Calculated properties

Calculations on orthorhombic CuTe with optB86b-vdW yield a formation energy from the elements of 0.0 eV atom⁻¹. Experimentally, CuTe (Pmmn) has a formation enthalpy of -6 kcal/mol (298 K).
With r²SCAN+rVV10, we obtain for the (20-21) surface of LiLa3Y3Al3Se14 (P3) an E_surf of 0.7 J/m2.
With HSE06 with spin-orbit coupling where it matters, at 300 K, we obtain for GaAlGe2Si4Te2 (P3m1) a HSE06 electron DOS mass of 1.46 m_e.
Calculations on MgGa2N2 (R-3m) with r²SCAN with the gap of HSE06, with independent particles yield a 193 nm k value of the film of 1.83 and a film refractive index at 193 nm of 2.69.